Relaxed structures from a DFT study of C on B's site at the coherent twin boundary on (111) in BP (F-43m); a rotation twin

They can include metastable forms, forms that only their symmetry keeps from distorting, and reference structures, such as a clean host or a free molecule. Many lattices were held, and may come from another functional. Learned potentials proposed many of the starting structures, and made any amorphous part.

A periodic cell with the fault and a point defect at one site (167 B, 1 C and 168 P atoms, charge +1), relaxed in r2SCAN:
336
Lattice="9.6139 -5.5506 0 0 11.1011 0 0 0 36.678" pbc="T T T"
P 4.807 -2.775 1.939
P 8.011 -2.775 1.939
P 0 0 1.938
P 3.205 0 1.938
P 6.409 0 1.938
P 1.602 2.776 1.938
P 4.807 2.776 1.938
P 8.012 2.776 1.939
P 0 5.551 1.939
P 3.204 5.551 1.938
P 6.409 5.551 1.939
P 1.602 8.326 1.939
B 6.409 -3.7 2.595
B 1.602 -0.925 2.593
B 4.807 -0.925 2.593
B 8.011 -0.925 2.594
B 0 1.851 2.593
B 3.205 1.851 2.592
B 6.409 1.851 2.593
B 1.602 4.626 2.593
B 4.807 4.626 2.593
B 8.012 4.626 2.594
B 0 7.401 2.595
B 3.205 7.401 2.594
P 6.409 -3.7 4.559
P 1.603 -0.925 4.555
P 4.807 -0.925 4.555
P 8.011 -0.925 4.556
P 0 1.851 4.555
P 3.205 1.851 4.554
P 6.41 1.851 4.555
P 1.602 4.626 4.555
P 4.807 4.626 4.555
P 8.013 4.626 4.556
P 0.001 7.401 4.559
P 3.205 7.4 4.556
B 8.014 -4.625 5.212
B 3.205 -1.85 5.21
B 6.409 -1.849 5.212
B 1.603 0.926 5.209
B 4.807 0.926 5.208
B 8.011 0.925 5.212
B 0 3.701 5.21
B 3.205 3.701 5.209
B 6.41 3.701 5.21
B 1.604 6.475 5.212
B 4.806 6.475 5.213
B 0.001 9.253 5.212
P 8.014 -4.624 7.174
P 3.205 -1.851 7.17
P 6.408 -1.848 7.174
P 9.613 -1.848 7.171
P 1.603 0.926 7.169
P 4.806 0.927 7.169
P 8.01 0.927 7.174
P 3.205 3.7 7.17
P 6.411 3.702 7.17
P 1.603 6.474 7.174
P 4.807 6.475 7.175
P 0.002 9.253 7.174
B 4.807 -2.775 7.829
B 8.011 -2.773 7.828
B 0.006 0.004 7.834
B 3.205 0.002 7.824
B 6.404 0.005 7.834
B 9.613 0.001 7.829
B 1.603 2.776 7.824
B 4.807 2.776 7.824
B 8.013 2.777 7.828
B 3.205 5.545 7.834
B 6.412 5.551 7.828
B 1.604 8.325 7.829
P 4.807 -2.776 9.813
P 8.011 -2.772 9.812
P 0.006 0.004 9.825
P 3.205 -0.002 9.807
P 6.405 0.004 9.825
P 9.612 0.001 9.813
P 1.6 2.778 9.807
P 4.811 2.778 9.807
P 8.013 2.778 9.812
P 3.205 5.546 9.825
P 6.412 5.552 9.812
P 1.604 8.325 9.813
B 8.014 -4.622 10.475
B 3.205 -1.851 10.473
B 6.407 -1.848 10.475
B 1.622 0.937 10.48
B 4.788 0.937 10.48
B 8.01 0.928 10.475
B -0.001 3.702 10.473
B 3.205 3.679 10.48
B 6.411 3.702 10.473
B 1.602 6.474 10.475
B 4.808 6.473 10.475
B 0.004 9.253 10.475
P 8.024 -4.624 12.429
P 6.404 -1.84 12.429
P 9.609 -1.847 12.429
P 1.631 0.942 12.441
P 4.78 0.942 12.441
P 8.001 0.927 12.429
P 3.205 3.669 12.441
P 6.415 3.704 12.429
P 1.608 6.466 12.429
P 4.803 6.466 12.429
P 3.206 9.245 12.429
P 0.008 9.261 12.429
B 6.41 -3.7 13.091
B 1.623 -0.915 13.095
B 4.788 -0.915 13.095
B 8.008 -0.922 13.089
B 0.019 1.863 13.094
C 3.206 1.851 13.084
B 6.392 1.863 13.095
B 1.602 4.604 13.094
B 4.809 4.604 13.095
B 8.017 4.629 13.089
B 0.001 7.402 13.091
B 3.205 7.396 13.089
P 6.411 -3.701 15.049
P 8.012 -0.924 15.049
P 3.206 1.851 15.011
P 8.014 4.626 15.049
P 0.002 7.401 15.049
P 3.206 7.4 15.049
P 9.611 -3.701 15.05
P 4.811 -0.928 15.051
P 6.414 1.849 15.051
P 1.603 4.629 15.05
P 4.809 4.629 15.05
P 1.601 10.174 15.051
B 8.011 -2.774 15.702
B 0.001 0 15.703
B 3.206 0.001 15.678
B 6.41 0 15.703
B 9.613 0.001 15.702
B 1.604 2.775 15.678
B 4.808 2.775 15.678
B 8.015 2.777 15.702
B 3.206 5.55 15.703
B 6.413 5.551 15.702
B 1.604 8.323 15.702
B 4.808 8.323 15.702
P 4.809 -2.775 17.663
P 8.013 -2.777 17.663
P 0.001 -0.001 17.665
P 3.206 0.01 17.654
P 6.411 -0.001 17.665
P 1.613 2.77 17.654
P 4.8 2.769 17.654
P 8.013 2.774 17.663
P 0.002 5.55 17.663
P 3.206 5.55 17.665
P 6.41 5.55 17.663
P 1.604 8.326 17.663
B 8.013 -4.627 18.316
B 6.411 -1.851 18.316
B 3.206 -1.847 18.306
B 1.604 0.925 18.313
B 4.808 0.924 18.313
B 8.013 0.924 18.316
B 0.005 3.698 18.307
B 3.206 3.699 18.313
B 6.408 3.698 18.306
B 1.604 6.475 18.316
B 4.808 6.475 18.316
B 0.001 9.25 18.316
P 8.013 -4.627 20.278
P 6.411 -1.851 20.279
P 3.206 -1.847 20.274
P 1.605 0.925 20.278
P 4.808 0.924 20.277
P 8.014 0.924 20.278
P 0.005 3.697 20.274
P 3.206 3.699 20.278
P 6.407 3.697 20.274
P 1.604 6.475 20.278
P 4.808 6.475 20.278
P 0.001 9.25 20.278
B 6.411 -3.702 20.93
B 1.604 -0.925 20.929
B 4.809 -0.926 20.929
B 8.015 -0.927 20.928
B 0.002 1.849 20.929
B 3.206 1.849 20.93
B 6.41 1.848 20.929
B 1.604 4.624 20.929
B 4.808 4.624 20.929
B 8.011 4.623 20.927
B 0.001 7.4 20.931
B 3.206 7.402 20.927
P 6.41 -3.702 22.894
P 1.603 -0.926 22.893
P 4.808 -0.926 22.893
P 8.014 -0.927 22.892
P 0.001 1.849 22.893
P 3.206 1.849 22.894
P 6.41 1.849 22.893
P 1.604 4.624 22.893
P 4.808 4.624 22.893
P 8.011 4.623 22.892
P 0.001 7.399 22.894
P 3.206 7.401 22.892
B 4.808 -2.776 23.545
B 8.013 -2.777 23.546
B 3.205 -0.001 23.546
B 6.411 -0.002 23.544
B 1.603 2.774 23.546
B 4.808 2.774 23.546
B 8.012 2.773 23.546
B 0.001 5.549 23.546
B 3.206 5.55 23.544
B 6.41 5.549 23.545
B 1.603 8.325 23.545
B 0 11.099 23.544
P 4.807 -2.776 25.508
P 8.012 -2.776 25.508
P 3.205 -0.001 25.508
P 6.41 -0.001 25.507
P 1.603 2.774 25.508
P 4.808 2.774 25.508
P 8.012 2.774 25.508
P 0.001 5.549 25.508
P 6.41 5.549 25.508
P 3.205 5.55 25.507
P 1.603 8.325 25.508
P 0 11.1 25.507
B 8.012 -4.626 26.162
B 3.205 -1.851 26.162
B 6.41 -1.851 26.162
B 1.602 0.924 26.161
B 4.807 0.924 26.161
B 8.012 0.924 26.162
B 0.001 3.699 26.162
B 3.205 3.7 26.161
B 6.409 3.699 26.162
B 1.603 6.475 26.162
B 4.807 6.475 26.162
B 0 9.25 26.162
P 6.409 -1.852 28.148
P 1.602 0.923 28.148
P 4.807 0.923 28.148
P 8.012 0.923 28.148
P 0 3.699 28.148
P 3.205 3.699 28.148
P 6.409 3.699 28.148
P 1.602 6.474 28.148
P 4.807 6.474 28.148
P 8.012 6.474 28.148
P 0 9.249 28.148
P 3.205 9.249 28.148
B 8.012 -2.777 28.806
B 3.205 -0.001 28.806
B 6.409 -0.001 28.806
B 1.603 2.774 28.806
B 4.807 2.774 28.806
B 8.012 2.774 28.806
B 0 5.549 28.806
B 3.205 5.549 28.806
B 6.41 5.549 28.806
B 1.602 8.324 28.806
B 4.807 8.324 28.806
B 0 11.1 28.806
P 8.012 -2.776 30.766
P 3.204 -0.001 30.766
P 6.409 -0.001 30.767
P 1.602 2.774 30.766
P 4.807 2.774 30.767
P 8.011 2.774 30.766
P 0 5.55 30.767
P 3.205 5.549 30.766
P 6.409 5.55 30.766
P 1.602 8.325 30.766
P 4.807 8.325 30.767
P 0 11.1 30.767
B 6.409 -3.701 31.42
B 4.807 -0.926 31.42
B 8.011 -0.926 31.42
B 0 1.849 31.42
B 3.204 1.849 31.42
B 6.409 1.849 31.42
B 1.602 4.624 31.42
B 4.807 4.625 31.42
B 8.011 4.625 31.42
B 0 7.4 31.42
B 3.204 7.4 31.42
B 1.602 10.175 31.42
P 6.409 -3.701 33.383
P 1.602 -0.926 33.383
P 4.806 -0.926 33.383
P 8.011 -0.925 33.383
P 0 1.85 33.382
P 3.204 1.85 33.382
P 6.409 1.85 33.383
P 1.602 4.625 33.382
P 4.807 4.625 33.383
P 8.011 4.625 33.383
P -0.001 7.4 33.383
P 3.204 7.4 33.383
B 8.011 -4.626 34.037
B 3.204 -1.851 34.037
B 6.409 -1.85 34.037
B 1.602 0.925 34.037
B 4.807 0.925 34.037
B 8.011 0.925 34.037
B 0 3.7 34.037
B 3.204 3.7 34.037
B 6.409 3.7 34.037
B 1.602 6.475 34.037
B 4.807 6.475 34.037
B 0 9.251 34.037
P 8.011 -4.625 35.999
P 3.204 -1.85 36
P 6.409 -1.85 35.999
P 1.602 0.925 35.999
P 4.807 0.925 35.999
P 8.011 0.925 36
P -0.001 3.701 35.999
P 3.204 3.701 35.999
P 6.409 3.701 36
P 1.602 6.476 35.999
P 4.807 6.476 35.999
P 0 9.251 36
B 4.807 -2.775 36.654
B 8.011 -2.775 36.654
B 0 0 36.654
B 3.204 0 36.654
B 6.409 0 36.654
B 1.602 2.776 36.654
B 4.807 2.776 36.654
B 8.011 2.776 36.654
B 0 5.551 36.654
B 3.204 5.551 36.654
B 6.409 5.551 36.654
B 1.602 8.326 36.654

A periodic cell with the fault and a point defect at one site (167 B, 1 C and 168 P atoms, charge +1), relaxed in r2SCAN:
336
Lattice="9.6139 -5.5506 0 0 11.1011 0 0 0 36.678" pbc="T T T"
P 4.809 -2.775 1.938
P 8.013 -2.776 1.938
P 0.002 0 1.938
P 3.206 0 1.938
P 6.411 0 1.938
P 1.604 2.775 1.938
P 4.809 2.775 1.938
P 8.013 2.775 1.938
P 0.002 5.55 1.938
P 3.207 5.55 1.938
P 6.411 5.55 1.938
P 1.604 8.326 1.938
B 6.411 -3.7 2.592
B 1.604 -0.925 2.592
B 4.809 -0.925 2.592
B 8.013 -0.925 2.592
B 0.002 1.85 2.592
B 3.207 1.85 2.592
B 6.411 1.85 2.593
B 1.605 4.625 2.592
B 4.809 4.626 2.593
B 8.014 4.625 2.592
B 0.002 7.401 2.592
B 3.207 7.401 2.592
P 6.411 -3.699 4.555
P 1.605 -0.924 4.555
P 4.809 -0.924 4.555
P 8.014 -0.924 4.555
P 0.002 1.851 4.554
P 3.207 1.851 4.555
P 6.412 1.851 4.555
P 1.605 4.626 4.555
P 4.81 4.627 4.555
P 8.014 4.626 4.555
P 0.002 7.401 4.555
P 3.207 7.402 4.555
B 8.014 -4.624 5.208
B 3.207 -1.849 5.209
B 6.411 -1.849 5.21
B 1.605 0.926 5.208
B 4.81 0.927 5.21
B 8.014 0.926 5.21
B 0.003 3.701 5.209
B 3.208 3.701 5.21
B 6.412 3.702 5.209
B 1.605 6.477 5.21
B 4.81 6.477 5.21
B 0.003 9.252 5.209
P 8.014 -4.624 7.169
P 3.207 -1.848 7.17
P 6.411 -1.848 7.171
P 1.606 0.927 7.169
P 4.81 0.928 7.171
P 8.015 0.926 7.171
P 0.002 3.702 7.17
P 3.208 3.702 7.171
P 6.413 3.703 7.171
P 1.604 6.477 7.171
P 4.809 6.478 7.171
P 0.003 9.252 7.17
B 4.808 -2.772 7.829
B 8.014 -2.774 7.826
B 0.003 0.002 7.824
B 3.208 0.002 7.826
B 6.412 0.002 7.826
B 1.605 2.777 7.826
B 4.812 2.778 7.829
B 8.014 2.777 7.826
B 0.003 5.55 7.829
B 3.207 5.552 7.826
B 6.412 5.553 7.826
B 1.605 8.328 7.826
P 4.806 -2.771 9.816
P 8.013 -2.774 9.812
P 0.003 0.002 9.808
P 3.208 0.003 9.812
P 6.412 0.002 9.811
P 1.605 2.777 9.812
P 4.812 2.78 9.816
P 8.015 2.777 9.812
P 0.003 5.549 9.816
P 3.207 5.553 9.811
P 6.412 5.554 9.812
P 1.604 8.327 9.812
B 8.014 -4.624 10.468
B 3.2 -1.844 10.478
B 6.41 -1.848 10.472
B 1.604 0.927 10.468
B 4.81 0.928 10.472
B 8.014 0.926 10.472
B 0.002 3.694 10.478
B 3.208 3.703 10.472
B 6.418 3.707 10.478
B 1.604 6.476 10.472
B 4.808 6.479 10.472
B 0.002 9.253 10.468
P 8.011 -4.621 12.425
P 3.202 -1.845 12.442
P 6.41 -1.847 12.429
P 1.608 0.929 12.425
P 4.811 0.929 12.429
P 8.014 0.926 12.43
P 0.002 3.697 12.442
P 3.208 3.703 12.43
P 6.415 3.706 12.442
P 1.604 6.476 12.429
P 4.807 6.479 12.43
P 0.002 9.25 12.425
B 6.409 -3.697 13.085
B 1.585 -0.912 13.093
B 4.807 -0.921 13.087
B 8.013 -0.926 13.087
B 0.002 1.83 13.092
B 3.208 1.853 13.085
B 6.414 1.853 13.087
B 1.605 4.625 13.087
B 4.81 4.63 13.087
B 8.032 4.639 13.093
B 0.002 7.401 13.085
B 3.203 7.404 13.087
P 6.405 -3.696 15.044
P 4.797 -0.923 15.044
P 8.018 -0.934 15.044
P 3.211 1.854 15.044
P 6.417 1.861 15.044
P 1.598 4.617 15.044
P 4.819 4.627 15.044
P 0.001 7.396 15.044
P 3.2 7.411 15.044
P 1.575 -0.907 15.057
P 0.001 1.819 15.057
P 8.041 4.644 15.058
B 4.803 -2.771 15.705
B 8.011 -2.796 15.71
C 0.001 0.001 15.701
B 3.188 0.013 15.71
B 6.41 0.001 15.707
B 1.605 2.755 15.71
B 4.813 2.779 15.705
B 8.032 2.786 15.71
B 0.001 5.547 15.705
B 3.205 5.552 15.707
B 6.428 5.564 15.71
B 1.584 8.336 15.71
P 0 0 17.628
P 4.806 -2.774 17.665
P 8.01 -2.771 17.666
P 3.209 0 17.666
P 6.409 0.001 17.664
P 1.604 2.779 17.666
P 4.808 2.776 17.665
P 8.009 2.773 17.666
P 0 5.55 17.665
P 3.205 5.551 17.664
P 6.405 5.551 17.666
P 1.605 8.323 17.666
B 8.011 -4.626 18.295
B 3.204 -1.85 18.319
B 6.406 -1.848 18.319
B 1.602 0.925 18.294
B 4.809 0.927 18.319
B 8.012 0.923 18.318
B 0 3.7 18.319
B 3.207 3.701 18.319
B 6.409 3.701 18.319
B 1.602 6.473 18.319
B 4.804 6.478 18.319
B 0 9.251 18.294
P 6.409 -1.85 20.279
P 9.613 -1.851 20.281
P 1.592 0.919 20.271
P 4.806 0.924 20.279
P 8.01 0.925 20.279
P 3.204 3.7 20.279
P 6.408 3.7 20.281
P 9.613 3.709 20.271
P 1.602 6.475 20.28
P 4.806 6.475 20.279
P 8.019 6.47 20.271
P 3.204 9.25 20.281
B 9.612 -3.702 20.93
B 4.806 -0.926 20.932
B 8.011 -0.926 20.932
B 3.2 1.847 20.923
B 6.408 1.849 20.932
B 9.613 1.852 20.923
B 1.601 4.624 20.932
B 4.806 4.625 20.933
B 8.011 4.625 20.93
B 3.203 7.4 20.933
B 6.411 7.398 20.923
B 1.6 10.175 20.93
P 9.612 -3.703 22.894
P 4.805 -0.927 22.895
P 8.01 -0.926 22.895
P 3.2 1.847 22.89
P 6.407 1.849 22.895
P 9.612 1.852 22.89
P 1.601 4.624 22.895
P 4.805 4.624 22.895
P 8.01 4.624 22.895
P 3.203 7.399 22.895
P 6.41 7.397 22.891
P 1.6 10.175 22.894
B 8.01 -2.777 23.546
B 3.202 -0.002 23.546
B 6.407 -0.002 23.547
B 9.612 0 23.544
B 1.6 2.773 23.546
B 4.803 2.773 23.544
B 8.01 2.774 23.546
B 3.203 5.549 23.547
B 6.408 5.549 23.546
B 9.612 5.549 23.547
B 1.6 8.325 23.546
B 4.806 8.323 23.544
P 8.01 -2.778 25.508
P 3.202 -0.002 25.508
P 6.407 -0.002 25.509
P 9.612 -0.001 25.507
P 1.6 2.773 25.508
P 4.804 2.772 25.507
P 8.01 2.773 25.508
P 3.202 5.548 25.509
P 6.407 5.548 25.508
P 9.612 5.549 25.509
P 1.6 8.324 25.508
P 4.806 8.323 25.508
B 6.407 -1.853 26.162
B 9.612 -1.852 26.161
B 1.6 0.923 26.163
B 4.804 0.923 26.162
B 8.01 0.923 26.162
B 3.202 3.698 26.162
B 6.406 3.698 26.161
B 9.612 3.698 26.163
B 1.6 6.474 26.162
B 4.805 6.473 26.162
B 8.009 6.473 26.162
B 3.203 9.248 26.161
P 6.408 -1.852 28.149
P 9.613 -1.852 28.148
P 1.601 0.923 28.149
P 4.806 0.923 28.149
P 8.011 0.923 28.149
P 3.203 3.698 28.149
P 6.408 3.698 28.148
P 9.613 3.699 28.149
P 1.601 6.474 28.148
P 4.806 6.474 28.149
P 8.01 6.474 28.149
P 3.204 9.249 28.148
B 8.011 -2.777 28.806
B 3.204 -0.002 28.806
B 6.408 -0.002 28.806
B 1.601 2.774 28.806
B 4.806 2.773 28.807
B 8.01 2.773 28.806
B -0.001 5.549 28.806
B 3.204 5.549 28.806
B 6.408 5.548 28.806
B 9.613 5.549 28.807
B 1.602 8.324 28.806
B 4.806 8.324 28.806
P 8.011 -2.777 30.767
P 3.204 -0.002 30.767
P 6.409 -0.002 30.767
P 1.602 2.773 30.767
P 4.806 2.773 30.767
P 8.011 2.773 30.767
P -0.001 5.548 30.767
P 3.204 5.548 30.767
P 6.409 5.548 30.767
P 1.602 8.324 30.767
P 4.807 8.323 30.767
P -0.001 11.099 30.767
B 4.807 -0.927 31.42
B 8.011 -0.927 31.42
B 0 1.848 31.42
B 3.204 1.848 31.42
B 6.409 1.848 31.42
B 1.602 4.623 31.42
B 4.807 4.623 31.42
B 8.011 4.623 31.42
B 0 7.399 31.42
B 3.205 7.399 31.42
B 6.409 7.399 31.42
B 1.602 10.174 31.42
P 4.807 -0.927 33.383
P 8.012 -0.927 33.383
P 0 1.849 33.383
P 3.205 1.848 33.383
P 6.409 1.848 33.383
P 1.603 4.624 33.383
P 4.807 4.624 33.383
P 8.012 4.624 33.383
P 0 7.399 33.383
P 3.205 7.399 33.383
P 6.409 7.399 33.383
P 1.603 10.174 33.383
B 6.41 -1.852 34.036
B 1.603 0.924 34.036
B 4.807 0.923 34.036
B 8.012 0.923 34.036
B 0.001 3.699 34.036
B 3.205 3.699 34.036
B 6.41 3.699 34.036
B 1.603 6.474 34.036
B 4.808 6.474 34.036
B 8.012 6.474 34.036
B 0.001 9.249 34.036
B 3.205 9.249 34.036
P 8.013 -4.627 36
P 3.206 -1.851 35.999
P 6.41 -1.851 35.999
P 1.603 0.924 35.999
P 4.808 0.924 35.999
P 8.013 0.924 36
P 0.001 3.699 36
P 3.206 3.699 35.999
P 6.41 3.699 35.999
P 1.604 6.474 35.999
P 4.808 6.475 36
P 0.001 9.25 35.999
B 4.808 -2.776 36.653
B 8.013 -2.776 36.653
B 0.002 -0.001 36.653
B 3.206 -0.001 36.653
B 6.411 -0.001 36.653
B 1.604 2.775 36.653
B 4.808 2.775 36.653
B 8.013 2.774 36.653
B 0.001 5.55 36.653
B 3.206 5.55 36.653
B 6.411 5.55 36.653
B 1.604 8.325 36.653

A periodic cell with the fault and a point defect at one site (167 B, 1 C and 168 P atoms, charge +1), relaxed in r2SCAN:
336
Lattice="9.6139 -5.5506 0 0 11.1011 0 0 0 36.678" pbc="T T T"
P 9.613 -5.549 1.906
P 4.807 -2.775 1.942
P 8.008 -2.771 1.944
P 3.207 0.002 1.944
P 6.408 0.002 1.942
P 9.613 0.003 1.942
P 1.603 2.78 1.943
P 4.804 2.776 1.942
P 8.009 2.773 1.944
P 3.203 5.552 1.942
P 6.404 5.553 1.944
P 1.602 8.323 1.943
B 6.408 -3.699 2.596
B 9.612 -3.699 2.572
B 1.601 -0.924 2.572
B 4.808 -0.926 2.596
B 8.011 -0.92 2.596
B 3.203 1.852 2.596
B 6.405 1.851 2.596
B 9.613 1.852 2.596
B 1.6 4.63 2.596
B 4.803 4.625 2.595
B 8.01 4.627 2.571
B 3.206 7.401 2.595
P 9.613 -3.709 4.548
P 1.592 -0.919 4.548
P 8.02 4.632 4.548
P 6.408 -3.699 4.558
P 4.806 -0.923 4.556
P 8.01 -0.924 4.556
P 3.204 1.852 4.558
P 6.409 1.851 4.556
P 1.602 4.626 4.556
P 4.806 4.627 4.556
P -0.001 7.402 4.558
P 3.203 7.402 4.556
B 8.011 -4.624 5.207
B 3.201 -1.847 5.2
B 6.408 -1.849 5.209
B 1.601 0.926 5.207
B 4.806 0.927 5.209
B 8.011 0.926 5.209
B -0.001 3.698 5.2
B 3.204 3.702 5.209
B 6.412 3.703 5.2
B 1.601 6.477 5.209
B 4.806 6.477 5.209
B -0.001 9.253 5.207
P 8.012 -4.625 7.17
P 3.201 -1.847 7.166
P 6.408 -1.849 7.17
P 1.601 0.926 7.17
P 4.806 0.926 7.17
P 8.011 0.926 7.171
P -0.001 3.698 7.166
P 3.205 3.702 7.17
P 6.412 3.703 7.166
P 1.602 6.476 7.17
P 4.806 6.477 7.17
P -0.001 9.253 7.17
B 4.805 -2.773 7.821
B 8.011 -2.775 7.823
B 0 0.001 7.824
B 3.204 0.002 7.823
B 6.409 0.001 7.824
B 1.602 2.776 7.822
B 4.808 2.777 7.821
B 8.012 2.776 7.822
B 0 5.55 7.821
B 3.204 5.552 7.824
B 6.409 5.552 7.822
B 1.601 8.327 7.822
P 4.805 -2.774 9.809
P 8.011 -2.774 9.809
P 0 0.001 9.81
P 3.204 0.001 9.809
P 6.409 0.001 9.81
P 1.602 2.776 9.809
P 4.808 2.777 9.809
P 8.011 2.777 9.809
P 0 5.551 9.809
P 3.204 5.552 9.81
P 6.409 5.552 9.809
P 1.602 8.327 9.809
B 8.011 -4.624 10.467
B 3.204 -1.849 10.467
B 6.408 -1.849 10.466
B 1.602 0.926 10.467
B 4.806 0.926 10.466
B 8.011 0.926 10.466
B 0 3.701 10.467
B 3.205 3.701 10.466
B 6.409 3.702 10.467
B 1.602 6.477 10.466
B 4.807 6.477 10.466
B 0 9.252 10.467
P 8.012 -4.625 12.428
P 3.205 -1.849 12.428
P 6.409 -1.85 12.427
P 1.602 0.926 12.428
P 4.807 0.926 12.427
P 8.012 0.926 12.427
P 0 3.701 12.427
P 3.205 3.701 12.427
P 6.41 3.701 12.427
P 1.602 6.476 12.427
P 4.807 6.477 12.427
P 0 9.252 12.428
B 6.409 -3.7 13.08
B 1.602 -0.924 13.08
B 4.807 -0.924 13.08
B 8.012 -0.924 13.08
B 0 1.851 13.08
B 3.205 1.851 13.08
B 6.409 1.851 13.08
B 1.603 4.626 13.08
B 4.807 4.626 13.08
B 8.012 4.626 13.08
B 0 7.401 13.08
B 3.205 7.401 13.08
P 6.41 -3.7 15.043
P 1.603 -0.925 15.043
P 4.808 -0.925 15.043
P 8.013 -0.925 15.043
P 0.001 1.85 15.043
P 3.206 1.85 15.043
P 6.41 1.85 15.043
P 1.603 4.626 15.043
P 4.808 4.626 15.043
P 8.013 4.626 15.043
P 0.001 7.401 15.043
P 3.206 7.401 15.043
B 4.808 -2.775 15.697
B 8.012 -2.775 15.696
B 0.001 0 15.697
B 3.206 0 15.696
B 6.41 0 15.696
B 1.603 2.775 15.697
B 4.808 2.775 15.696
B 8.012 2.775 15.696
B 0.001 5.551 15.697
B 3.206 5.55 15.696
B 6.41 5.551 15.696
B 1.603 8.326 15.696
P 4.808 -2.776 17.66
P 8.013 -2.776 17.66
P 0.001 0 17.66
P 3.206 0 17.66
P 6.411 0 17.66
P 1.604 2.775 17.66
P 4.808 2.775 17.66
P 8.013 2.775 17.66
P 0.001 5.55 17.66
P 3.206 5.55 17.66
P 6.411 5.55 17.66
P 1.604 8.326 17.66
B 8.013 -4.626 18.313
B 3.206 -1.851 18.314
B 6.41 -1.851 18.313
B 1.604 0.925 18.313
B 4.808 0.925 18.313
B 8.013 0.925 18.313
B 0.001 3.7 18.313
B 3.206 3.7 18.313
B 6.41 3.7 18.313
B 1.603 6.475 18.313
B 4.808 6.475 18.313
B 0.001 9.251 18.313
P 8.013 -4.626 20.276
P 3.206 -1.851 20.277
P 6.41 -1.851 20.276
P 1.603 0.925 20.276
P 4.808 0.925 20.276
P 8.013 0.925 20.276
P 0.001 3.7 20.276
P 3.206 3.7 20.276
P 6.41 3.7 20.276
P 1.603 6.475 20.276
P 4.808 6.475 20.276
P 0.001 9.251 20.276
B 6.41 -3.701 20.93
B 1.603 -0.926 20.93
B 4.808 -0.926 20.93
B 8.012 -0.926 20.93
B 0.001 1.85 20.93
B 3.205 1.85 20.93
B 6.41 1.85 20.93
B 1.603 4.625 20.93
B 4.808 4.625 20.93
B 8.012 4.625 20.93
B 0.001 7.4 20.93
B 3.206 7.4 20.93
P 6.41 -3.701 22.893
P 1.603 -0.925 22.893
P 4.807 -0.925 22.893
P 8.012 -0.925 22.893
P 0 1.85 22.893
P 3.205 1.85 22.893
P 6.409 1.85 22.893
P 1.603 4.625 22.893
P 4.807 4.625 22.893
P 8.012 4.625 22.893
P 0 7.4 22.893
P 3.205 7.4 22.893
B 4.807 -2.776 23.547
B 8.012 -2.776 23.547
B 0 0 23.547
B 3.205 -0.001 23.547
B 6.41 0 23.547
B 1.602 2.775 23.547
B 4.807 2.775 23.547
B 8.012 2.775 23.547
B 0 5.55 23.547
B 3.205 5.55 23.547
B 6.41 5.55 23.547
B 1.603 8.326 23.547
P 4.807 -2.775 25.508
P 8.011 -2.775 25.509
P 0 0 25.508
P 3.205 0 25.508
P 6.409 0 25.508
P 1.602 2.775 25.508
P 4.807 2.775 25.508
P 8.011 2.775 25.509
P 0 5.551 25.508
P 3.205 5.551 25.509
P 6.409 5.55 25.508
P 1.603 8.326 25.508
B 8.011 -4.626 26.164
B 3.205 -1.851 26.165
B 6.409 -1.85 26.164
B 1.602 0.925 26.164
B 4.807 0.925 26.164
B 8.011 0.925 26.164
B 0 3.701 26.165
B 3.204 3.7 26.164
B 6.409 3.7 26.165
B 1.602 6.476 26.164
B 4.807 6.476 26.164
B 0 9.251 26.164
P 8.011 -4.626 28.149
P 1.602 0.925 28.149
P 4.806 0.924 28.15
P 3.204 3.7 28.15
P 4.807 6.475 28.15
P 0 9.25 28.149
P 3.205 -1.851 28.151
P 6.41 -1.851 28.15
P 8.011 0.925 28.15
P 0 3.701 28.152
P 6.408 3.699 28.152
P 1.602 6.476 28.15
B 4.809 -2.777 28.812
B 8.011 -2.776 28.81
B 0 0 28.808
B 3.204 0 28.81
B 6.409 0 28.81
B 1.602 2.775 28.81
B 4.804 2.774 28.812
B 8.011 2.775 28.81
B 0 5.553 28.812
B 3.204 5.55 28.809
B 6.409 5.55 28.81
B 1.602 8.326 28.81
P 4.81 -2.777 30.773
P 8.012 -2.775 30.769
P -0.001 0 30.766
P 3.204 -0.001 30.769
P 6.409 0 30.768
P 1.601 2.776 30.769
P 4.803 2.773 30.773
P 8.01 2.775 30.769
P 6.409 5.549 30.768
P -0.001 5.554 30.773
P 3.204 5.551 30.768
P 1.603 8.326 30.769
B 6.415 -3.704 31.43
B 1.601 -0.925 31.42
B 4.807 -0.926 31.424
B 8.011 -0.924 31.424
B 0 1.85 31.42
B 3.197 1.846 31.43
B 6.408 1.85 31.424
B 1.602 4.627 31.424
B 4.805 4.625 31.424
B 8.011 4.626 31.42
B 0 7.408 31.43
B 3.205 7.4 31.424
P 6.413 -3.703 33.397
P 9.613 -3.696 33.38
P 1.604 -0.926 33.38
P 4.807 -0.926 33.385
P 8.011 -0.923 33.384
P 3.199 1.848 33.397
P 6.407 1.85 33.384
P 1.601 4.628 33.384
P 4.805 4.624 33.384
P 8.007 4.624 33.38
P -0.001 7.407 33.397
P 3.206 7.401 33.384
B 8.03 -4.636 34.048
B 3.205 -1.85 34.04
B 6.411 -1.851 34.042
B 9.613 -1.848 34.04
B 1.582 0.915 34.048
B 4.804 0.923 34.042
B 8.01 0.929 34.042
B 3.201 3.7 34.042
B 6.407 3.7 34.04
B 9.613 3.723 34.047
B 1.602 6.479 34.042
B 4.808 6.474 34.042
P 8.039 -4.641 36.013
P 3.209 -1.852 35.999
P 6.414 -1.859 35.999
P 9.612 -1.843 35.999
P 1.572 0.909 36.012
P 4.794 0.925 35.999
P 8.015 0.936 35.999
P 3.197 3.692 35.999
P 6.403 3.698 35.999
P 9.613 3.734 36.012
P 1.596 6.487 35.999
P 4.817 6.476 35.999
C 9.613 -5.55 36.657
B 4.81 -2.777 36.661
B 8.03 -2.784 36.666
B 3.185 -0.011 36.666
B 6.408 0.001 36.662
B 9.613 0.006 36.66
B 1.582 2.767 36.665
B 4.801 2.774 36.66
B 8.009 2.798 36.665
B 6.426 5.539 36.665
B 3.203 5.552 36.662
B 1.603 8.348 36.665
